Simulation summary

B6 P1 (space group R-3m, #166), -1.2% (0001) biaxial strain
functional: PBEsol
lowest optical phonon frequency at Γ (imaginary shown as negative): 324.1 cm⁻¹
orientation-averaged phonon thermal conductivity at 300 K: 220.1 W/mK
in-plane (⊥ c) lattice thermal conductivity at 300 K: 231.1 W/mK
c-axis component of the lattice thermal conductivity tensor at 300 K: 198.3 W/mK
mean κ_lat of the monoisotopic crystal at T = 300 K: 249.7 W/mK
lab value: unstrained B6 P1 (R-3m): thermal conductivity = 0.38 W/(cm K) (polycrystal, 298 K, impure oligocrystalline sample); unstrained B6 P1 (boron carbide type, R-3m): thermal conductivity = 38 W/(m K) (polycrystal, 300 K)